DFT results

At the HSE level, Y2O2(SO4) in C2/c shows a calculated least direct gap of 7.05 eV. At the HSE level, K12SiTe3F10 in Pmmm shows a net moment of 0.00 μB per atom. At the r²SCAN level, Bi3SnTa3WO16 in P-1 shows an energy above competing phases of 9 meV/atom. At the r²SCAN level, Ir2SnB(0001) surface in P-62m (slab: large) shows an adsorption energy of H by r2SCAN of -0.50 eV, an adsorption energy of S by r2SCAN of -1.24 eV and an adsorption energy of H less that of S by r2SCAN of 0.73 eV. At the r2SCAN+rVV10 level, Tl(OH)F2(11-20) surface in R3m shows a surface energy of 0.24 J/m². According to r²SCAN, PbO2 in P2/m has a shear modulus of 29 GPa and a Young's modulus of 74 GPa. According to r2SCANh, Zn3Be8GaTe12 in P1 has a calculated band gap with spin-orbit coupling of 1.47 eV, a density of 5.24 g/cm³ and an energy above competing phases of 59 meV/atom. According to r²SCAN, Ba2AlTaO6 in Fm-3m has a volume of 12.7 Å³ per atom. According to the study of a defect in DD-RSH-CAM (in r2SCAN+rVV10's lattice), a vacant Te site (VTe) in CdSiTe3 in C2221 has a defect's donor level by DD-RSH-CAM, below the conduction-band bottom of 1.62 eV, a defect's acceptor level by DD-RSH-CAM, above the valence-band top of 1.52 eV and a distance of the anion vacancy's deepest level from a band edge, by DD-RSH-CAM of 0.56 eV. At the r²SCAN level, Ca2MgZnAs2Se in R3m shows a volume of 23.2 Å³ per atom. According to r²SCAN, Ba3BeO3(O2) in Pmma has a net moment of 0.00 μB per atom. At the r²SCAN level, Rh2Ir7HgSn8Bi2 in R-3m shows an elongation of the equilibrium shape of 1, a flatness of the equilibrium shape of 4.15, a share of the equilibrium shape on its main form of face of 69 %, a mean surface energy of the equilibrium shape of 0.52 J/m², a formation energy of a 5 nm particle of -0.098 eV per atom and a sphericity of the equilibrium shape of 0.65. At the r²SCAN level, Li2LaSiN3 in C2/m shows a volume of 14.1 Å³ per atom. At the DD-r2SCANH with spin-orbit coupling level, Zn3OF4 in P-4m2 shows an excess of the least direct gap over the band gap by DD-r2SCANH of 0.00 eV. At the r2SCAN+rVV10 level, Li2AgI3 in Cmc21 shows a volume of 32.9 Å³ per atom. At the r²SCAN level, a neutral vacant O site (VO) in MgAl10O16 in R3m shows a change of the net moment by a vacancy of 0.00 μB. At the r²SCAN level, Sc2ZrTa2C4 in R-3m shows an energy of formation of -0.82 eV per atom. At the r²SCAN level, TlGdSe2 in P63/mmc shows a density of 7.25 g/cm³, an energy above competing phases of -45 meV/atom and a cohesive energy of 4.37 eV/atom. In experiments on TlGdSe2 (monoclinic), the density is 7.13 g/cm³ (X-ray). At the r2SCAN+rVV10 level, Y3C2 in P-3m1 shows an energy of formation of -0.43 eV per atom. At the r2SCAN, of the electrons alone, at long wavelengths level, CaZr2O5 in Cmcm shows a birefringence of 0.052 and a refractive index of 1.932. According to r²SCAN, La5Th3Ge6 in P1 has a shear modulus of 29 GPa and a Young's modulus of 76 GPa. According to HSE, Ba3TiO5 in P4/ncc has a calculated band gap of 4.34 eV. At the r2SCAN+rVV10 level, CsBi2CuSe4 in Cmc21 shows a net moment of 0.00 μB per atom. According to rev-vdW-DF2, TiTa3S6 in P63/mcm (remark: the magnetic order is undecided) has a net moment of 0.10 μB per atom. At the r²SCAN level, a H interstitial (H_i) in Ta3C2N in Immm shows a binding energy of one added H atom of -2.13 eV, a volume that one added H atom takes up of 3.2 Å³ and a change of the cell's net moment with one H atom added of 0.00 μB. According to r2SCAN+rVV10, Cs2ZnGeTe4 in I-42m has an energy of formation of -0.74 eV per atom. According to r²SCAN, CeNi2Zn3 in P6/mmm has a largest atomic moment of 0.89 μB, a magnetisation of 0.00 T, a size of the spin polarisation at Fermi level of 0.00 % and a lead of parallel spins over the best other order of -5 meV per magnetic atom. At the r²SCAN level, MnCo2(110) surface in I4/mmm shows a work function of 4.61 eV. According to r2SCAN+D4, GeSi4As in R-3m has a volume of 20.6 Å³ per atom. At the r²SCAN level, Fe3CoAl4 in P4/mmm shows a largest atomic moment of 2.19 μB, a magnetisation of 0.00 T, a size of the spin polarisation at Fermi level of 0.00 % and a lead of parallel spins over the best other order of -47 meV per magnetic atom. At the r²SCAN level, the (110) surface of Ta3Fe2Ru2 in I4/mmm (slab: large) shows an adsorption energy of H by r2SCAN of -0.91 eV. According to r²SCAN, the (12-1) surface of LiSr2Mg2AlN4 in P21/m has an ionization potential of 3.05 eV.